First-principles data

With PBEsol, we obtain for C substituting for N (next to 6 Mo) in WMo3N4 (space group P-3m1) (1 in 16) a lattice constant a of 2.836 Å, a lattice constant c of 11.36 Å, a mean distance from the doped site to its 6 nearest neighbours of 2.151 Å and a change in volume per atom of 0.211 %.
With r2SCAN, we obtain for hafnium incorporated on the titanium sublattice (site 3 of 3) in Ru₆NbTi₅ (space group I4/mmm, no. 139) (doped with 10% hafnium) a lattice constant a of 4.379 Å, a lattice constant c of 18.61 Å, a mean distance from the doped site to its 8 nearest neighbours of 2.729 Å and a change in volume per atom of 1.226 %.
Calculations on Ca₂BaS₃ (space group P3̄m1, no. 164) with PBEsol yield a lattice constant a of 4.149 Å, a lattice constant c of 10.23 Å, a density of 3.416 g/cm³, a mean distance to the nearest neighbour of 2.904 Å and a shortest distance between two atoms of 2.865 Å.
Calculations on TiNiSi2 (space group Pmmm) (under +1.5% of biaxial strain in the (010) plane ({110} on the underlying tetragonal axes)) with PBEsol yield a lattice constant a of 3.547 Å, a lattice constant b of 3.691 Å and a lattice constant c of 3.838 Å.